[DFT-r2SCAN] (100) intermetallic Y2Pd2Pb surface [P4/mbm, no. 127], 11.6-Å-thick slab: surface energy σ = 1.2 J/m²
[DFT-PBEsol] (001) ordered CoGe0.5Si0.5 surface [P21, no. 4], 4.5-Å-thick slab: surface energy σ = 2.2 J/m²
[DFT-PBE] (110) zinc-blende GaP surface [F-43m, no. 216], 5.8-Å-thick slab: surface energy σ = 0.8 J/m² [measured: surface energy 1.5 J/m² (single crystal, (110) face, indentation bend fracture)]
[DFT-r2SCAN] (11-20) In2NSb surface [R3m, no. 160], 5.8-Å-thick slab (remark: doubtful: it includes the strain energy of another functional's geometry): surface energy σ = 0.3 J/m²
[DFT (LDA)] (010) ordered ZrSi0.5Ge0.5 surface [P21/m, no. 11], 7.7-Å-thick slab (remark: doubtful: it includes the strain energy of another functional's geometry): surface energy σ = 2.0 J/m²
[DFT-PBEsol] cobalt nickel silicide CoNiSi4 [R-3m, no. 166], (11-20) face, 5.7-Å-thick slab: surface energy σ = 1.8 J/m²
[vdW-DF-C09] (001) intermetallic HfGa2 surface [I41/amd, no. 141], 12.6-Å-thick slab (remark: doubtful: it includes the strain energy of another functional's geometry): surface energy σ = 1.7 J/m²
[DFT-PBEsol] Si2CGe [R3m], (11-20) surface, 6.7 Å film (remark: doubtful: the cells may differ in a second way, such as a distortion that only some of them made, so their differences needn't come from the stated change): surface energy σ = 0.8 J/m²
[PET-OMat-S (machine-learned potential)] titanium niobium germanide TiNbGe4 [Amm2, no. 38], (010) face, 5.6-Å-thick slab: surface energy σ = 1.4 J/m²
[DFT-PBE] indium aluminum nitride InAl2N3 [P3m1, no. 156], (11-20) face, 9.8-Å-thick slab: surface energy σ = 1.5 J/m²
[MACE-MPA-0 (machine-learned potential)] titanium vanadium carbide TiVC2 [R-3m, no. 166], (11-20) face, 9.0-Å-thick slab: surface energy σ = 2.8 J/m²
[DFT-PBE] (010) ordered Ba0.5Sr0.5 surface [Cmmm, no. 65], 13.4-Å-thick slab (remark: doubtful: it includes the strain energy of another functional's geometry): surface energy σ = 0.3 J/m²
[DFT-r2SCAN] platinum palladium silicide PtPdSi [I-4m2, no. 119], (100) face, 6.1-Å-thick slab (remark: doubtful: it includes the strain energy of another functional's geometry): surface energy σ = 1.3 J/m²
[DFT-PBEsol] Pd2PtCo3O6 [C2/m], (100) surface, 9.8 Å film: surface energy σ = 1.8 J/m²
[SevenNet-0 (machine-learned potential)] (001) pyrite-type RuS2 surface, 8.4-Å-thick slab: surface energy σ = 0.5 J/m²
[DFT-PBE] PdNiGeSi [Pmn21], (100) surface, 5.2 Å film: surface energy σ = 1.2 J/m²
[DFT-r2SCAN] lithium hafnium fluoride Li2HfF6 [P-31m, no. 162], (10-10) face, 17.2-Å-thick slab (remark: doubtful: it includes the strain energy of another functional's geometry): surface energy σ = 0.4 J/m²
[DFT (LDA)] (010) ordered Ga0.75Al0.25N surface [Cm, no. 8], 7.9-Å-thick slab: surface energy σ = 2.2 J/m²
[DFT (LDA)] In5As4Sb [R3m], (11-20) surface, 6.6 Å film (remark: doubtful: it includes the strain energy of another functional's geometry): surface energy σ = 0.6 J/m²
[DFT (LDA)] (11-20) alpha-Zr surface, 8.0-Å-thick slab (remark: doubtful: it includes the strain energy of another functional's geometry): surface energy σ = 1.9 J/m² [measured: Zr (α (hcp), P63/mmc): mean surface energy 1.9 J/m²]
[DFT-PBEsol] (100) orthorhombic NiGe surface, 5.3-Å-thick slab: surface energy σ = 1.9 J/m²
[DFT-PBEsol] (11-20) delafossite PdCoO2 surface [R-3m, no. 166], 4.2-Å-thick slab: surface energy σ = 1.8 J/m²
[DFT-r2SCAN] CrB-type CaSi [Cmcm], (100) surface, 13.5 Å film (remark: doubtful: it includes the strain energy of another functional's geometry): surface energy σ = 1.1 J/m²
[PET-MAD-S 1.6+D3(BJ) (machine-learned potential)] InGaSb2 [P3m1], (11-20) surface, 6.7 Å film: surface energy σ = 0.6 J/m²
[DFT-PBEsol] B3BiAsSb [P3m1], (11-20) surface, 3.7 Å film: surface energy σ = 0.9 J/m²
[DFT-PBE] Mg6S3Te2Se [P31m], (10-10) surface, 19.2 Å film: surface energy σ = 0.3 J/m²
[DFT-PBEsol] BaRu2P2 [I4/mmm], (101) surface, 11.4 Å film: surface energy σ = 1.6 J/m²
[DFT-r2SCAN] nickel silicide NiSi [Pmmn, no. 59], (100) face, 4.4-Å-thick slab: surface energy σ = 1.6 J/m²
[DFT-PBE] (110) δ′-Ti2N surface, 4.4-Å-thick slab (remark: doubtful: it includes the strain energy of another functional's geometry): surface energy σ = 2.7 J/m²
[PET-OMat-S (machine-learned potential)] (11-20) CuPt-ordered Ga0.5Al0.5As surface, 8.0-Å-thick slab: surface energy σ = 0.6 J/m²
[MACE-MPA-0 (machine-learned potential)] (110) intermetallic TiCo2Mn surface [Fm-3m, no. 225], 4.0-Å-thick slab: surface energy σ = 1.9 J/m²
[PET-OMAD-S (machine-learned potential)] (11-20) CSi3 surface [R3m, no. 160], 8.5-Å-thick slab: surface energy σ = 1.0 J/m²